Computed values

At the r2SCAN meta-GGA level, cubic SrVO3 (space group Pm-3m) (at 12 GPa) (remark: doubtful) shows an incompressibility of 226 GPa.

At the DFT (PBE) level, Ga2Al2PN3 (space group Fmm2) shows an atomic volume of 13.2 A^3/atom.

At the PBE0@PBE level, MgAl2S2Se2 (space group C2) shows a calculated minimum vertical band gap of 4.634 eV.

According to DFT (PBE), cubic dipotassium hexabromorhenate (space group Fm$\bar{3}$m, cubic) (+2% biaxial strain in the (111) plane) (remark: not the ground state) has a highest spin moment of any atom of 1.940 μ_B, an E(ε) − E(0) of 1.529 meV/atom and a mean in-plane stress (negative in compression) of 0.342 GPa.

According to r2SCAN meta-GGA, Sr2CrAlO5 (space group Ima2) has a highest spin moment of any atom of 2.810 μ_B.

At the PBE+D3 level, In$_{2}$GeSiO$_{7}$ (space group Cm, monoclinic) (+3.6% biaxial strain in the (001) plane) shows an average electron effective mass of 0.28 m_0.

At the WC level, a sheet of germanium(II) sulfide (GeS) shows an average electron effective mass of 0.17 m_0.

At the PET-OMat-S (machine-learned potential) level, Nb2TiMoO8 (space group No. 8) (remark: not the ground state; without LO-TO splitting) shows a top zone-centre optical mode of 816 cm⁻¹.

At the DFT (PBEsol) level, Li$_{5}$TaO$_{5}$ (space group C2/m, monoclinic) shows a softest optical mode frequency at q = 0 (negative if unstable) of 114.2 cm⁻¹.

At the DFT (PBEsol) level, beta-NiZn (space group Pm$\bar{3}$m, cubic) shows a calculated density of 8.941 g/cm3, an average distance from each atom to its closest neighbor of 2.464 angstrom, a lattice constant a of 2.846 angstrom and a Ni-site bond length averaged over the 8 nearest neighbours of 2.464 angstrom. In the lab, NiZn (Pm-3m) shows a = 2.908 Å (β, B2).

According to r2SCAN meta-GGA, MnFeCr$_{4}$S$_{8}$ (space group F$\bar{4}$3m, cubic) (remark: not the ground state) has a net magnetization of 1.50 μB per atom.

According to HSEsol, a sheet of Hf2Te3Se (remark: doubtful: the step to a band edge, which was taken from another method's bands, may not hold here) has a calculated E$_{gap}$ of 0.15 eV.